Simulation summary

According to one-shot HSE06 on r²SCAN+rVV10 orbitals and geometries, an isolated slab with 8 metal-atom layers built from bulk ferroelectric Pca21 ZrO₂ in the (101) orientation (polar axis c, with 1 × (O replaced by N on the positive face and H⁺ added on the negative face) per 37 Å² cell) (remark: this method missed its lab check; sensitive to the arrangement of H; the k-mesh can miss a band edge) has an IE from the bulk valence band edge (P⁺ face) of 7.22 eV and an ionization energy from the bulk VBM at the negative polar surface of 6.77 eV.
According to LAK on r²SCAN geometries, a Zn atom (bonded to 4 O; 2.43 Å from the defect) at interstitial H (charge +1; as a hydroxyl; nearest metals Ga at 2.4 Å, Zn at 2.4 Å, Zn at 2.5 Å, Zn at 2.8 Å and Ga at 2.9 Å) in InGaZnO₄ in the amorphous phase (remark: such values missed their lab check; a learned potential made the glass) has a ⁶⁷Zn quadrupole coupling constant (C_Q) of -22.7 MHz.
At the r²SCAN+rVV10 level, an inhibitor layer of pyridine (bound by pyridine → C5H4N* + H*) on clean C54-TiSi₂(001) surface (1.57 nm² cell, 0.6 molecules per nm²) (remark: the slab has a lower form) shows a fraction of surface area covered by the molecules' vdW spheres of 0.19, a diameter of the largest gap in the layer of 10.8 angstrom and a mean top-atom height of the adsorbed molecules above the surface of 4.3 angstrom.
At the r²SCAN+rVV10//rev-vdW-DF2 level, the reaction MoCp(CO)(NO)* → MoCp(CO)* + NO* on Mo(110) (remark: the same calculation in rev-vdW-DF2 missed its lab check; an earlier saddle may be higher) shows an Ea from the adsorbed reactant of 0.97 eV.